First-principles data

* AuSn (space group P63/mmc), slip by [0001] on (11-20), between atomic planes 2.18 Å apart: r²SCAN (remark: not checked against measurements) unstable stacking energy, atoms relaxed laterally as well as along the fault normal 494 mJ/m², position of the unstable stacking fault as a fraction of the slip vector (normal and lateral relaxation) 0.44
* IrAl (space group Pm-3m), slip by 1/2[1-11] on the (110) plane, biaxially compressed by 2% in the plane: RPBE on r2SCAN geometries (remark: not checked against measurements; the energy rises all the way to the end) unstable stacking fault energy γ<sub>usf</sub> with relaxation only normal to the slip plane 1077 mJ/m²
* GaN (space group P6<sub>3</sub>mc), slip by 1/3[-12-10] on the (10-10) plane, d = 1.84 Å between the planes either side of the cut, n<sub>h</sub> = 10×10²⁰ cm^-3: r²SCAN (remark: not checked against measurements) unstable stacking fault energy γ<sub>usf</sub> with relaxation only normal to the slip plane 2494 mJ/m², fractional slip displacement at the energy maximum, relaxed only along the plane normal 0.5, peak restoring shear stress from the GSFE curve, normal-only relaxation 25.84 GPa
* C (space group Fd-3m), slip by 1/2[1-10] on (111), in the shuffle set: PBEsol on r2SCAN geometries (remark: not checked against measurements) unstable stacking energy, atoms relaxed laterally as well as along the fault normal 8932 mJ/m²
* ZnS (space group P63mc), slip by 1/3[-12-10] on (10-10), between atomic planes 2.20 Å apart: LDA on r2SCAN geometries (remark: not checked against measurements) unstable stacking energy, atoms relaxed laterally as well as along the fault normal 907 mJ/m²
* SiC (space group P63mc), slip by 1/3[1-100] on (0001), 6H polytype, in the glide set: PBEsol on r2SCAN geometries (remark: not checked against measurements) unstable stacking fault energy γ<sub>usf</sub> with relaxation only normal to the slip plane 2969 mJ/m², generalised stacking fault energy at complete slip, with relaxation restricted to the normal direction 3.0 mJ/m²
* Pd (space group Fm-3m), slip by 1/2[1-10] on (111): r²SCAN (remark: not checked against measurements) unstable stacking fault energy γ<sub>usf</sub> with relaxation only normal to the slip plane 467 mJ/m², fractional slip displacement at the energy maximum, relaxed only along the plane normal 0.5, peak restoring shear stress from the GSFE curve, normal-only relaxation 5.98 GPa
* BN (space group F-43m), slip by 1/2[1-10] on the (111) plane, cut through the narrowly spaced double layer, i.e. the glide set: LDA on r2SCAN geometries (remark: not checked against measurements; the true top may lie between two points) unstable stacking energy, atoms relaxed laterally as well as along the fault normal 3774 mJ/m²
* AlAs (space group F-43m), slip by 1/6[11-2] on the (111) plane, glide set, n = 10×10²⁰ cm⁻³: HSE06 on r2SCAN geometries (remark: not checked against measurements) unstable stacking fault energy γ<sub>usf</sub> with relaxation only normal to the slip plane 1335 mJ/m², generalised stacking fault energy at complete slip, with relaxation restricted to the normal direction 53.0 mJ/m²
* ScN (space group Fm-3m), slip by 1/2[1-10] on the (110) plane: r²SCAN (remark: not checked against measurements) unstable stacking fault energy γ<sub>usf</sub> with relaxation only normal to the slip plane 1559 mJ/m², fractional slip displacement at the energy maximum, relaxed only along the plane normal 0.5, peak restoring shear stress from the GSFE curve, normal-only relaxation 16.22 GPa
* InN (space group P6<sub>3</sub>mc), slip by 1/3[1-100] on the (0001) plane, glide set, ε<sub>zz</sub> = +3% with z normal to the slip plane, energies as enthalpies at the resulting constant σ<sub>zz</sub>: LDA on r2SCAN geometries (remark: not checked against measurements) unstable stacking fault energy γ<sub>usf</sub> with relaxation only normal to the slip plane 1320 mJ/m², generalised stacking fault energy at complete slip, with relaxation restricted to the normal direction 51.1 mJ/m²
* MgO (space group Fm-3m), slip by 1/2[1-10] on the (110) plane, ε<sub>zz</sub> = +3% (z ∥ plane normal), enthalpy at the corresponding fixed σ<sub>zz</sub>: r²SCAN (remark: not checked against measurements) unstable stacking fault energy γ<sub>usf</sub> with relaxation only normal to the slip plane 791 mJ/m², fractional slip displacement at the energy maximum, relaxed only along the plane normal 0.5, peak restoring shear stress from the GSFE curve, normal-only relaxation 10.98 GPa
* TiN (space group Fm-3m), slip by 1/2[1-10] on the (110) plane, 2% biaxial tensile strain in the plane: LDA on r2SCAN geometries (remark: not checked against measurements) unstable stacking fault energy γ<sub>usf</sub> with relaxation only normal to the slip plane 1536 mJ/m²
* Ru (space group P6<sub>3</sub>/mmc), slip by 1/3[-12-10] on the (10-10) plane, ε<sub>zz</sub> = +3% (z ∥ plane normal), enthalpy at the corresponding fixed σ<sub>zz</sub>: PBEsol on r2SCAN geometries (remark: not checked against measurements) unstable stacking energy, atoms relaxed laterally as well as along the fault normal 918 mJ/m²
* CuAu (space group P4/mmm), slip by 1/2[1-10] on the (111) plane: r²SCAN (remark: not checked against measurements) unstable stacking fault energy γ<sub>usf</sub> with relaxation only normal to the slip plane 476 mJ/m², fractional slip displacement at the energy maximum, relaxed only along the plane normal 0.5, peak restoring shear stress from the GSFE curve, normal-only relaxation 5.72 GPa
* Au (space group Fm-3m), slip by 1/2[1-10] on the (111) plane: RPBE on r2SCAN geometries (remark: not checked against measurements) unstable stacking fault energy γ<sub>usf</sub> with relaxation only normal to the slip plane 197 mJ/m²
* AuAl<sub>2</sub> (space group Fm-3m), [100](001) slip, glide plane in the 1.50 Å interlayer gap: LDA on r2SCAN geometries (remark: not checked against measurements) unstable stacking fault energy γ<sub>usf</sub> with relaxation only normal to the slip plane 1409 mJ/m²
* TiGe2 (space group Fddd), slip by [010] on (001), between atomic planes 2.19 Å apart, axes b < a < c: PBEsol on r2SCAN geometries (remark: not checked against measurements) unstable stacking fault energy γ<sub>usf</sub> with relaxation only normal to the slip plane 1590 mJ/m²
* WC (space group P-6m2), slip by 1/3[11-20] on the (0001) plane: LDA on r2SCAN geometries (remark: not checked against measurements) unstable stacking fault energy γ<sub>usf</sub> with relaxation only normal to the slip plane 4699 mJ/m²
* ZnO (space group P63mc), slip by 1/3[1-100] on (0001), in the glide set, with 10×10²⁰ free holes per cm³: PBEsol on r2SCAN geometries (remark: not checked against measurements) unstable stacking fault energy γ<sub>usf</sub> with relaxation only normal to the slip plane 928 mJ/m², generalised stacking fault energy at complete slip, with relaxation restricted to the normal direction 52.9 mJ/m²
* W (space group Im-3m), slip by 1/2[11-1] on the (112) plane: r²SCAN (remark: not checked against measurements) unstable stacking fault energy γ<sub>usf</sub> with relaxation only normal to the slip plane 2019 mJ/m², fractional slip displacement at the energy maximum, relaxed only along the plane normal 0.43, peak restoring shear stress from the GSFE curve, normal-only relaxation 29.36 GPa
* RuAl (space group Pm-3m), [001](110) slip: PBEsol on r2SCAN geometries (remark: not checked against measurements) unstable stacking fault energy γ<sub>usf</sub> with relaxation only normal to the slip plane 1235 mJ/m²
* Ge (space group Fd-3m), slip by 1/2[1-10] on the (111) plane, shuffle plane, 3% tension along the slip-plane normal, work done against that constant stress included: LDA on r2SCAN geometries (remark: not checked against measurements) unstable stacking energy, atoms relaxed laterally as well as along the fault normal 1120 mJ/m²
* Si (space group Fd-3m), slip by 1/6[11-2] on the (111) plane, glide set, n = 10×10²⁰ cm⁻³: PBEsol on r2SCAN geometries (remark: not checked against measurements) unstable stacking fault energy γ<sub>usf</sub> with relaxation only normal to the slip plane 1780 mJ/m², generalised stacking fault energy at complete slip, with relaxation restricted to the normal direction 46.2 mJ/m²
* AlN (space group P63mc), slip by 1/3[-12-10] on (10-10), between atomic planes 1.79 Å apart, with 10×10²⁰ free electrons per cm³: LDA on r2SCAN geometries (remark: not checked against measurements) unstable stacking fault energy γ<sub>usf</sub> with relaxation only normal to the slip plane 2470 mJ/m²
* MoSi2 (space group I4/mmm), slip by [100] on (011), between atomic planes 0.95 Å apart, under 3% compressive strain along the plane's normal, counting the work against that constant stress: LDA on r2SCAN geometries (remark: not checked against measurements) unstable stacking fault energy γ<sub>usf</sub> with relaxation only normal to the slip plane 2547 mJ/m²
* Sn (space group I4<sub>1</sub>/amd), [001](010) slip: LDA on r2SCAN geometries (remark: not checked against measurements) unstable stacking fault energy γ<sub>usf</sub> with relaxation only normal to the slip plane 244 mJ/m²
* GaP (space group F-43m), slip by 1/6[11-2] on (111), in the glide set, under 3% compressive strain along the plane's normal, counting the work against that constant stress: HSE06 on r2SCAN geometries (remark: not checked against measurements) unstable stacking fault energy γ<sub>usf</sub> with relaxation only normal to the slip plane 1594 mJ/m², generalised stacking fault energy at complete slip, with relaxation restricted to the normal direction 54.2 mJ/m²
* InAs (space group F-43m), slip by 1/2[1-10] on the (110) plane: PBEsol on r2SCAN geometries (remark: not checked against measurements) unstable stacking fault energy γ<sub>usf</sub> with relaxation only normal to the slip plane 979 mJ/m²
* SnO2 (space group P42/mnm), slip by [100] on (001), between atomic planes 1.60 Å apart: PBEsol on r2SCAN geometries (remark: not checked against measurements) unstable stacking fault energy γ<sub>usf</sub> with relaxation only normal to the slip plane 4202 mJ/m²
* Mg (space group P6<sub>3</sub>/mmc), slip by 1/3[2-1-10] on the (0001) plane: PBEsol on r2SCAN geometries (remark: not checked against measurements) unstable stacking fault energy γ<sub>usf</sub> with relaxation only normal to the slip plane 278 mJ/m²
* CaF<sub>2</sub> (space group Fm-3m), slip by 1/2[1-10] on the (110) plane, glide plane in the 1.92 Å interlayer gap: HSE06 on r2SCAN geometries (remark: not checked against measurements) unstable stacking energy, atoms relaxed laterally as well as along the fault normal 1273 mJ/m²